formula & symmetry & theory & magnetic moment per atom [μ_B/atom] \\
\hline
CdNiO6Ti2 & R3 & WC & 0.20 \\
CrBr2 & P-1 & HSE06 & 0.00 \\